Computed values

When Au on Zr's site in ZrO2 (space group Pca21) is calculated with r2SCAN with HSE06 band edges, the highest stable charge is 1 e and the lowest stable charge is -3 e.